NaLiZnSe2 [C2/m], (010) surface, 8.1 Å film by DFT-HSE06 → electron affinity 2.7 eV
(100) VNi5 surface [Cmmm, no. 65], thickness t = 3.5 Å by DFT-r2SCAN → work function 4.9 eV
PtNi2CuAl2 [P4mm, no. 99] by DFT-PBEsol → theoretical band gap 0.0 eV
SnGe3 [I-42d] by HISS → density of states within about 0.4 eV of the Fermi level 0.008 states/eV per atom
Ba3Sr2Pd [Immm, no. 71], In substituting for Pd, dopant: In, 25% by DFT-PBEsol → density of states within about 0.4 eV of the Fermi level 1.206 states/eV per atom
BaNiCu2 [R3m, no. 160], neutral Cu-on-Ni antisite, supercell of 32 atoms by r2SCAN+rVV10 → density of states within about 0.4 eV of the Fermi level 0.548 states/eV per atom
(001) PbAl2TiO6 surface [C2/c, no. 15], thickness t = 11.1 Å by DFT-PBEsol → surface energy 1.0 J/m²
RuZn3 [I4/mmm, no. 139] by DFT-HSE06 → density of states within about 0.2 eV of the Fermi level 0.318 states/eV per atom
PuReB2 [Pnma, no. 62], neutral Re-site vacancy, 32-atom cell, μi = μi(pure element) by DFT-PBEsol → formation energy 2.6 eV
X1-lanthanum oxyorthosilicate, Lu substituting for La (8-fold site), 1 out of 8 by DFT-r2SCAN → substitution energy 0.6 eV
Sc2Pt4AlGe [Amm2, no. 38] by r2SCAN+SOC (remark: doubtful: it includes the strain energy of another functional's geometry) → formation energy -1.1 eV per atom
Sb4SeTe5 [P2/m, no. 10], isolated sheet, 1 layer thick by DFT (LDA) → theoretical band gap 0.6 eV
MgMn2SnO6 [R3], F substituting for O (site 1 of 2), 1 in 24 by DFT-PBEsol → net spin moment of the cell 33 μB, largest spin moment on one atom 3.881 μB
Ba3Al2GeSi [Imm2, no. 44] by DFT-r2SCAN → density of states within about 0.2 eV of the Fermi level 0.385 states/eV per atom
Ni2In3 [P-3m1], Cr substituting for Ni, 1 in 12 by DFT-r2SCAN → substitution energy 1.1 eV
sodium hexachlorozirconate (Na2ZrCl6) [R-3, no. 148], isolated sheet, 2 monolayers by r2SCAN+D3(BJ)-ATM → hole mass (harmonic mean over directions) 5.127 m_e
MoCrAsP3 [Cm, no. 8] by PET-OMat-S (machine-learned potential) → bulk modulus 140 GPa
Ca6TaO8 [I4/mmm, no. 139], P substituting for O (6-fold site), 1 out of 16 by DFT-HSE06 → substitution energy 4.5 eV
FrAu2As [P21/m], Sn substituting for As, 1 in 8 by DFT-HSE06 (remark: doubtful: this method may have relaxed the cell to another structure than the given one) → theoretical widest gap near the Fermi level 0.936 eV
C3NH5Br [P-1] by r2SCAN+D3(BJ) (remark: doubtful) → mean electron effective mass 2.38 electron masses
manganese carbonate (MnCO3) [P2/c, no. 13] by r2SCAN+rVV10 (remark: not the ground state) → largest spin moment on one atom 4.416 μB [lab value: MnCO3 (calcite, R-3c): ordered moment = 5 μB (for Mn)]
(110) Heusler ZrNi2In surface [Fm-3m, no. 225], thickness t = 4.4 Å by DFT-r2SCAN → mean distance to the nearest neighbour 2.532 Å, distance between the film's outermost nuclei 2.545 Å, shortest distance between two atoms 2.485 Å
(11-20) FePtPdNi surface [R3m, no. 160], thickness t = 8.0 Å by DFT-PBEsol → surface energy 2.2 J/m²
MgCd2Zn5O8 [Pm, no. 6] by DD-r2SCANH → theoretical widest gap near the Fermi level 2.538 eV, theoretical gap between filled and empty levels 2.538 eV